zinc-blende gallium arsenide (F-43m), defect pair of gallium-site silicon and arsenic-site oxygen (Si_{Ga}–O_{As}), charge 0, Cs symmetry, local vibrational mode: the highest of 4, shared by the defect's O and Si by HSE06 at r2SCAN's lattice → ω_harm (64-site cell, 1 k-point) 892 cm⁻¹
reaction Rh(C2H4)2(acac)* + H* → Rh(C2H4)2* + Hacac* on Rh(111) precovered with 10.2 H per nm², 1.57 nm² cell, Hacac: acetylacetone (enol), acac: acetylacetonate by r2SCAN+rVV10//rev-vdW-DF2 (remark: the same calculation in rev-vdW-DF2 missed its lab check on clean surfaces' barriers; only an estimate, as no saddle converged; the slab's lower magnetic state isn't used) → Ea relative to separately adsorbed reactants 1.38 eV
Al(C2H5)3 adsorbed on Al/Rh-terminated RhAl(110) precovered with 3.0 PF3 per nm², 1.01 nm² cell by optB88-vdW//rev-vdW-DF2 (remark: the same calculation in rev-vdW-DF2 missed its lab check on clean surfaces; a bond is so stretched that an adsorbate may be little more than its pieces; the layer rearranges into a higher form than its reference, and a lower one may exist; an adsorbed state may be short-lived; it may split as it lands) → ΔE_ads (negative for stable adsorption) -1.10 eV, change in E_ads with respect to the pristine surface (positive = less strongly bound) 0.62 eV
RuTi (Pm-3m), cleavage on the (100) plane, cut between atomic planes 1.53 Å apart, with Ti outermost on one side and Ru on the other by r²SCAN (remark: r2SCAN probably overstates the clean faces' magnetism) → rigid-body separation energy E_sep at a crack opening of 1.4 Å 4.633 J/m2, rigid-body separation energy E_sep at a crack opening of 1.9 Å 5.589 J/m2, rigid-body separation energy E_sep at a crack opening of 2.6 Å 6.335 J/m2, rigid-body separation energy E_sep at a crack opening of 3.6 Å 6.779 J/m2, unrelaxed cleavage energy at full separation 6.971 J/m2
gas-phase ion-pair formation e⁻ + Hf(NMe2)2(OH)2 → Hf(NMe2)(OH)2⁻ + NMe2⁺ (rearranged) + e⁻ by B2GP-PLYP-D3(BJ)//ωB97X-D3(BJ) (remark: not checked against measurements) → 0 K thermochemical threshold energy 9.39 eV
Ru(0001)-(2×2) with 0.25 ML of O in hcp sites, N atom (in C8H20N2Si; bonded to H, C and Si, and to Ru of the surface) of reacted SiH2(NHtBu)2 (split into C8H20N2Si (on O and Ru) and 2 × H (on Ru)), at a coverage of 0.57/nm² by r2SCAN on r2SCAN+rVV10 geometries (remark: other products may be lower) → atoms-in-molecules (AIM) charge on N in the ground state -1.42 e, Q_Bader of N (final state, incl. core-hole charge) -1.34 e, adsorbate Bader electron gain in the core-hole state (overstates charge transfer) 0.59
alpha-cristobalite SiO2 (101) surface, single silanol coverage 4.9 /nm², reaction O-SiH2(NEt2)* + O3 → O-SiH(NEt2)(OOOH)* (oxidant's insertion; following O-H* + SiH2(NEt2)2 → O-SiH2(NEt2)* + HNEt2; the grafted Si is bonded to one O of the surface), 1.63 nm² slab cell by transition-state theory on r2SCAN+rVV10 (remark: not checked against measurements; a lower path may exist; one determinant describes ozone poorly) → log₁₀ of the first-order rate constant for reaction from the adsorbed state, in s⁻¹, at 300 °C 10.1, log₁₀ of the first-order rate constant for reaction from the adsorbed state, in s⁻¹, at 400 °C 10.6
a single Hf adatom at an A step (with a square microfacet) of Cu(111) by r2SCAN+rVV10 (remark: this method missed its lab check on metal adatoms; the adatom is metastable, as it's lower once it enters or rearranges the surface) → step-foot adsorption energy, E_ads = E(slab+atom) − E(slab) − E(atom) -5.680 eV
non-crystalline In-Zn oxide of metal composition In:Zn = 5:1, In atom (bonded to 6 O at 2.04 to 2.27 Å), non-defective cell, melt-quench realization 4 by HSE06 on r2SCAN geometries (remark: such values missed their lab check, which had only other elements; a learned potential made the glass; the sign means little, as η is near 1) → ¹¹⁵In quadrupolar coupling constant C_Q -203 MHz
wurtzite aluminum nitride (P6_3mc), defect pair of nitrogen-site sulfur and aluminum-site hafnium (S_{N}–Hf_{Al}), charge 0, spin 1, about C3v symmetry, nucleus: N with 4 Al at 1.93 to 1.96 Å and 1 Hf at 2.45 Å, 2.45 Å from the atom with the most spin by HSE06 → net p-electron spin within the atom's projector augmented-wave sphere 0.006 electrons
cubic boron nitride, defect pair of boron-site magnesium and boron-site beryllium (Mg_{B}–Be_{B}), minimum-energy configuration at every charge state by HSE06 (remark: the pair may not be bound; not checked against measurements) → relaxation volume for q = -2, EF at the VBM 13.2 Å³, relaxation volume in charge state -2 with the Fermi level at the conduction band minimum 12.2 Å³, lower bound over defect orientations of the formation energy change per unit tensile biaxial strain in the (001) plane, charge -2, Fermi level at VBM -538 meV/%, maximum dE_f/dε over defect orientations for biaxial tensile strain in the (001) plane, q = -2, EF at the VBM -485 meV/%, lowest slope of formation energy vs. tensile strain among defect orientations, uniaxial stress along [110], charge -2, Fermi level at the valence band maximum -280 meV/%, formation energy change per unit tensile strain under [110] uniaxial stress, highest value over orientations, q = -2, EF at the valence band maximum -223 meV/%
non-crystalline In-Zn oxide of metal composition In:Zn = 1:5, In atom (bonded to 5 O; 2.59 Å from the defect) at two interstitial H from a split H2 (charge 0; as one H on metal and a hydroxyl; the metals nearest to either H are Zn at 1.6 Å, Zn at 2.4 Å, Zn at 2.5 Å, In at 2.6 Å and In at 2.7 Å) by r²SCAN (remark: such values missed their lab check, which had only other elements; a learned potential made the glass; includes a lasting rearrangement of the glass) → ¹¹⁵In quadrupolar coupling constant C_Q 255 MHz, quadrupolar asymmetry parameter ηQ 0.42